CH3C(CH)CH2 adsorbed on N-terminated ε-TaN(10-11) by RPBE//rev-vdW-DF2 (remark: the same calculation in rev-vdW-DF2 missed its lab check) => ΔE$_{form}$ (ref. CH$_4$(g) and H$_2$(g)) 3.59 eV